Calculated properties

Within PBEsol ΔSCF on r2SCAN+rVV10 geometries, a C atom (in C9H17N2O3Ti; bonded to H and 2 C; C-C 1.34 to 1.47 Å) of the adsorbed product of the step O-Ti(C5H5)(NMe2)2* + O3 → O-Ti(NMe2)2(C5H5O3)* (earlier: TiCp(NMe2)3 binds at O-H and loses NMe2 as HNMe2) on OH-terminated α-cristobalite SiO2(101) bearing 4.9 single Si–OH groups per square nanometer (areal coverage of 0.61 per square nanometer) (remark: not checked against measurements; the product may have lower forms) is found to have a core-level C 1s binding-energy shift (relative to C bonded to H, 2 C and Ti in gaseous TiCp(NMe2)3) of 0.61 eV.